formula  space group  method  result
Cs₂Cm₂O₅  C2/m  r²SCAN  density 7.39 g/cm³; energy above competing phases 44 meV/atom; cohesive energy 4.99 eV/atom; states at Fermi level 0.27 per eV per atom
La3ScGe3  Cmce  r²SCAN  density 5.95 g/cm³; energy above competing phases 62 meV/atom; cohesive energy 4.83 eV/atom; states at Fermi level 0.37 per eV per atom
gallium tungsten nitride (Ga₂WN₄)  P3m1  r²SCAN  density 7.77 g/cm³; energy above competing phases 219 meV/atom; cohesive energy 5.04 eV/atom; states at Fermi level 0.15 per eV per atom
Ge₂SiSr₂  Cmmm  r²SCAN  density 4.16 g/cm³; cohesive energy 3.77 eV/atom; states at Fermi level 0.281 per eV per atom
Ba3Mn4Hg2As4  I4/mmm  r²SCAN  density 6.76 g/cm³; energy above competing phases 26 meV/atom; cohesive energy 3.29 eV/atom; states at Fermi level 0.29 per eV per atom
MnPoO3  Pnma  r2SCAN+U  density 7.90 g/cm³; energy above competing phases 36 meV/atom
vanadium telluride (VTe₂)  Pnnm  r2SCAN+rVV10  density 6.45 g/cm³; energy above competing phases 16 meV/atom; cohesive energy 3.82 eV/atom
Fe3Cu5  C2/m  r²SCAN  density 8.67 g/cm³; energy above competing phases 21 meV/atom; cohesive energy 4.16 eV/atom; states at Fermi level 0.43 per eV per atom
MnAu6Zn  I4mm  r²SCAN  density 16.06 g/cm³; energy above competing phases 19 meV/atom; cohesive energy 3.33 eV/atom; states at Fermi level 0.25 per eV per atom
nickel palladium boride (NiPd₆B)  R3̄  r²SCAN  density 10.68 g/cm³; cohesive energy 4.56 eV/atom; states at Fermi level 0.50 per eV per atom
cobalt palladium carbide (Co₆Pd₃C)  P6₃/mmc  r²SCAN  density 9.35 g/cm³; energy above competing phases 411 meV/atom; cohesive energy 4.43 eV/atom; states at Fermi level 0.76 per eV per atom
Sn2GeO4  P21  r2SCAN+rVV10  density 5.82 g/cm³; energy above competing phases 57 meV/atom; cohesive energy 4.82 eV/atom